First-principles data

Crystal & System & Method & Remark & Result \\
\hline
clean Ir(111) & Br atom (bonded to Ti, and to Ir of the surface; one of 3 alike) of intact adsorbed TiBr4, surface coverage 0.98 nm⁻² & r²SCAN ΔSCF on r²SCAN+rVV10 geometries & not checked against measurements & core-level Br 3d5/2 binding-energy shift (relative to Br bonded to Ti in gaseous TiBr4, after adding the adsorbate-free surface's work function) -1.91 eV; initial-state part of the Br 3d5/2 shift (relative to Br bonded to Ti in gaseous TiBr4, after adding the adsorbate-free surface's work function) 0.51 eV; final-state (screening) part of the Br 3d5/2 shift (relative to Br bonded to Ti in gaseous TiBr4, after adding the adsorbate-free surface's work function) -2.42 eV \\
non-crystalline SiO2 carrying 4.1 OH per nm² of surface & Br atom (in AlBr; bonded to Al) of the adsorbed product of the step O-H* + O-AlBr2* → (O)2AlBr* + HBr (earlier: AlBr3 monomer binds at O-H and loses Br as HBr), surface coverage 0.69 nm⁻² & PBEsol ΔSCF on r²SCAN+rVV10 geometries & not checked against measurements; one small patch, and a learned potential made the glass; the surface is metastable, as it has a lower form; the product may have lower forms & core-level Br 3d5/2 binding-energy shift (relative to Br bonded to Al in gaseous AlBr3) -1.29 eV \\
(2×2)-O_hcp/Ru(0001) at θ_O = 0.25 & Br atom (bonded to Si, and to Ru of the surface; one of 3 alike) of intact adsorbed SiBr4, surface coverage 0.99 nm⁻² & RPBE ΔSCF on r²SCAN+rVV10 geometries & not checked against measurements; at best metastable, as a reacted form is lower & core-level Br 3d5/2 binding-energy shift (relative to Br bonded to Si in gaseous SiBr4, after adding the adsorbate-free surface's work function) -2.10 eV \\